DFT results

formula, symmetry, system, theory, density of states within about 0.4 eV of the Fermi energy [states/eV per atom]
Zr3N2, "R-3c, #167", "neutral native nitrogen interstitial, supercell size: 30 atoms", PBEsol, 0.406
TiIrSi, "P-6m2, #187", -, LDA, 0.659
WAl12, "Im-3, #204", "lead incorporated on the aluminum sublattice, substituted fraction x = 1/24", r2SCAN, 0.297
SnPtS2Te2, "Pm, #6", "neutral tin on the sulfur site (next to 1 Pt and 2 Sn), supercell size: 24 atoms", rVV10, 0.381